Computed values

Calculations on TlYB₂O₆ in R3̄, rhombohedral with r2SCAN yield a distance to the next valence band of 0.34 eV.
Calculations on Sr2AgBr5 in C2/c with r²SCAN+rVV10 yield a distance to the next valence band of 0.29 eV.
With r²SCAN+rVV10, we obtain for RbNaSe in P4/nmm a distance to the next valence band of 0.00 eV.
Calculations on Mg(ClO₃)₂·6H₂O in P2₁/c, monoclinic with r²SCAN+rVV10 yield a distance to the next valence band of 0.00 eV.
Calculations on MgCaCs₂As₂ in Ibam, orthorhombic with r²SCAN+rVV10 yield a distance to the next valence band of 0.07 eV.
With r2SCAN, we obtain for VLiO₂F₂ in P2₁/m, monoclinic a distance to the next valence band of 0.38 eV.
Calculations on Ag₂BaSiTe₂Se₂ in C2, monoclinic with r²SCAN+rVV10 yield a distance to the next valence band of 1.53 eV.
Calculations on MoSe₄Br in P1̄, triclinic with r²SCAN+rVV10 yield a distance to the next valence band of 0.21 eV.